First-principles data

(11-20) rhombohedral B2NP surface [R3m, no. 160], 5.8 Å thick film; revPBE (remark: doubtful: it includes the strain energy of another functional's geometry); surface energy: -0.19 J m-2
(11-20) rhombohedral CSi3 surface [R3m, no. 160], 8.2 Å thick film; Tersoff (force field); surface energy: 1.15 J m-2
(010) monoclinic In2SbBi surface [P21/m, no. 11], 7.2 Å thick film; PBE (remark: doubtful: it includes the strain energy of another functional's geometry); surface energy: 0.33 J m-2
(100) tetragonal Zn3STe2 surface [I-4m2, no. 119], 4.2 Å thick film; PBEsol (remark: doubtful: it includes the strain energy of another functional's geometry); surface energy: 0.29 J m-2
(101) ThCr2Si2-type BaNi2As2 surface, 11.5 Å thick film; PET-OMat-S (machine-learned potential); surface energy: 0.51 J m-2
PdSe2 [Pa-3], (001) surface, 6.2 Å film; PBE; surface energy: 0.19 J m-2
In3P2As [Imm2], (010) surface, 6.3 Å film; r2SCAN; surface energy: 0.75 J m-2
(110) alpha-WB surface, 4.4 Å thick film; PBE (remark: doubtful: it includes the strain energy of another functional's geometry); surface energy: 2.49 J m-2
(100) tetragonal K2MgCl4 surface [I4/mmm, no. 139], 4.9 Å thick film; SevenNet-0 (machine-learned potential); surface energy: 0.13 J m-2
(11-20) trigonal YCuOTe surface [P3m1, no. 156], 6.0 Å thick film; PBE; surface energy: 0.18 J m-2
(10-10) stage-1 LiC6 surface, 3.7 Å thick film; PBEsol (remark: doubtful: it includes the strain energy of another functional's geometry); surface energy: 3.74 J m-2
(100) orthorhombic TiNbSi4 surface [Pmma, no. 51], 7.1 Å thick film; PET-MAD-S 1.6 (machine-learned potential); surface energy: 1.80 J m-2